cadmium telluride [R-3m]; LDA; CBM effective mass: 0.12 mₑ; vs expt.: CdTe (zincblende, F-43m): electron mass = 0.1 m_e